r2SCAN gives V2Mn3Ga [Cmmm, orthorhombic] a real relative permittivity (n² − k²) at 633 nm of 8.7 and an Im(ε) at 633 nm of 21.
r²SCAN+U predicts that NiFe2(PO4)2 [P21, monoclinic] has a stiffness coefficient c11 of 169 GPa, a stiffness coefficient c12 of 63.7 GPa, a stiffness coefficient c13 of 76.2 GPa, a stiffness coefficient c22 of 204 GPa, a stiffness coefficient c23 of 76.0 GPa and a stiffness coefficient c33 of 153 GPa.